- ZrNi4P2 (#136), (001) surface, 3.5 Å film: r2SCAN vacuum work function 4.53 eV
- RuB (#187), (11-20) surface, 5.7 Å film: r2SCAN vacuum work function 4.22 eV
- Cr3Al4 (#139), (100) surface, 4.5 Å film: r2SCAN (remark: doubtful) vacuum work function 3.85 eV
- Nb2TiMoC4 (#119), (100) surface, 6.6 Å film: HISS vacuum work function 3.64 eV
- AgCu5 (#65), (010) surface, 10.9 Å film: BEEF-vdW vacuum work function 4.71 eV
- BaPdSn3 (#107), (100) surface, 4.9 Å film: BEEF-vdW vacuum work function 3.93 eV
- YPd2Au8 (C2/m), (100) surface, 7.2 Å film: r2SCAN vacuum work function 4.74 eV
- Y4C2Te (#166), (11-20) surface, 9.2 Å film: r2SCAN+SOC vacuum work function 3.18 eV
- Ag6Al (#12), (001) surface, 6.3 Å film: mBEEF vacuum work function 4.13 eV
- Ta2AlO6 (#136), (001) surface, 8.9 Å film: vdW-DF2 vacuum work function 4.81 eV
- CeCrS3 (#62), (010) surface, 5.6 Å film: PBEsol vacuum work function 4.66 eV
- Ag8As (#139), (100) surface, 13.0 Å film: PBEsol vacuum work function 4.22 eV
- Ba2Pt2Al (#166), (11-20) surface, 6.5 Å film: HSE06 vacuum work function 2.27 eV
- LaZnAs2, (100) thin film, about 8 Å thick (on the ordered crystal's own axes): mBEEF vacuum work function 3.95 eV
- MgIr4, (110) thin film, about 13 Å thick ({210} on the underlying cubic axes), with Pt for the outermost Ir: optB88-vdW vacuum work function 5.11 eV
- Sc3BiTe2, (001) film, about 12 Å thick (on the ordered crystal's own axes), with Se for the outermost Te: r2SCAN vacuum work function 2.94 eV
- NaAlP2Se6, neutral v(Al) in a sheet, 40-atom cell: PBEsol (remark: doubtful) vacuum work function 5.81 eV
- Au8Ga2Sb (#12), (110) surface, 11.2 Å film: HISS (remark: doubtful: the cells may differ in a second way, such as a distortion that only some of them made, so their differences needn't come from the stated change) vacuum work function 4.87 eV
- CoTeI, neutral v(I) in a sheet, 36-atom cell: r2SCAN+rVV10 vacuum work function 5.18 eV
- ordered Zr2.5Ti0.5Zn2 (#123), (110) surface, 6.9 Å film: r2SCAN vacuum work function 4.06 eV
- La4Y4Sc (#139), (100) surface, 10.6 Å film: PBEsol+SOC vacuum work function 3.02 eV
- Pt, (111) film, about 9 Å thick, with Pd for the outermost Pt: LDA vacuum work function 5.59 eV
- ScSbSe (#129), (110) surface, 8.0 Å film: HISS (remark: doubtful) vacuum work function 3.83 eV
- Ba4Mg5Y, (110) thin film, about 12 Å thick (on the ordered crystal's own axes), with Sr for the outermost Ba: PBEsol vacuum work function 2.86 eV
- PdPtGe (P3m1), (11-20) surface, 4.1 Å film: LDA vacuum work function 5.13 eV
- RhPt2Bi4, (001) thin film, about 12 Å thick (on the ordered crystal's own axes), with Sn for the outermost Bi: HISS+SOC vacuum work function 4.52 eV
- Sc2Cu2Sn (#127), (100) surface, 7.1 Å film: HSE06 vacuum work function 3.49 eV
- Y4ScS4 (#87), (101) surface, 9.1 Å film: vdW-DF-cx vacuum work function 3.06 eV
- VSn2S6 (#148), nanosheet, 1 layer: rVV10 (remark: doubtful) vacuum work function 6.37 eV
- AlBiS2 (#166), (11-20) surface, 5.2 Å film: PBEsol vacuum work function 4.82 eV
- TiAuAl (#194), (11-20) surface, 6.6 Å film: MGGAC vacuum work function 4.76 eV
- GeBi2S2Te2 (#160), nanosheet, 2 layers: LDA (remark: doubtful) vacuum work function 4.17 eV